crystal & symmetry & system & method & remark & result \\
\hline
cubic F1 Li1 & Fm$\bar{3}$m & in shear on (110) along [1-10], other stresses relaxed & r2SCAN & past the first instability in r2SCAN & relative volume change at 14% shear strain 2.8 %; relative volume change at 17.5% shear strain 4.2 %; relative volume change at 21% shear strain 6.0 %; relative volume change at 24.5% shear strain 8.0 %; relative volume change at 28% shear strain 10.1 %; relative volume change at 31.5% shear strain 12.4 % \\
Cl/Al(110) at a coverage of 2.2 atoms/nm² & - & recoil ejection of Cl from the surface, kick along the outward normal to the Cl atom, which has 1 Cl-Al bond to the surface and is outermost, 0.90 nm² cell at 0 K & r²SCAN molecular dynamics & this method missed its lab check on differences between elements' cohesive energies; from the kinematics of one elastic head-on hit from behind, so not a sputtering threshold & min. He ion impact energy for threshold recoil 13.7 eV; min. Ne ion impact energy for threshold recoil 5.41 eV; min. Ar ion impact energy for threshold recoil 5.02 eV; min. Kr ion impact energy for threshold recoil 5.99 eV; min. Xe ion impact energy for threshold recoil 7.47 eV; electron beam energy at the knock-on threshold 75.3 keV \\
the aqueous cleavage of the Sn-O bond of Sn(OH)3-OZn(OH)(H2O)2 (a cluster model of an oxide of In, Ga, Zn or Sn, such as IGZO or ITO) by acid hydrolysis with H3O⁺ & - & 3 further explicit waters, etchant at 1 mol/L, hydrolysis & ωB97M-V/SMD//B3LYP-D4 & this method missed its lab check; the metal has fewer neighbors than in many solids, so may react far more easily than its film; the metal may hold too few waters; ωB97M-V's barriers on metals are below measured ones; forms with a further bridge, which can be much lower, were left out & activation free energy at 25 °C (largest rise from the reactants or any earlier minimum) 53.3 kJ mol⁻¹; log10 of the pseudo-first-order Eyring rate constant per bond in s⁻¹ at 25 °C and 1 mol/L etchant 3.5 \\
HfB2 & P6/mmm & dissolved Ag, rich limits set by the pure elements or spontaneous vacancies, ignoring other compounds & PBEsol on r²SCAN geometries & not checked against measurements; may not be converged with the cell's size; this route is in doubt & equilibrium activation energy for diffusion by the interstitial mechanism, relative to its most stable site (Hf-rich limit) 10.20 eV; equilibrium activation energy for diffusion by the interstitial mechanism, relative to its most stable site (B-rich limit) 11.67 eV \\